Simulation summary

[RPBE] Sn solute at the fcc Rh Σ5 (001) twist boundary, solute coverage of 1.38 nm⁻² (remark: the same calculation in r2SCAN missed its lab check): E_seg at the most stable site (reference: most stable site in bulk Rh, negative = bound) = -0.52 eV